Calculated properties

- ZnNbN (P4mm): r²SCAN D_calc 7.27 g/cm^3, energy relative to the most stable decomposition products 311 meV per atom, cohesive energy 4.81 eV/atom, D(E_F) 0.05 per eV per atom